At the SCAN+rVV10 level, the point defect V_Au[0] (next to 3 Au, 2 Mg and 7 Pd) in monoclinic Mg2Pd5Au5 (C2/m, #12) (36-atom cell) shows a density of states within about 0.4 eV of the Fermi level of 0.420 states/eV per atom.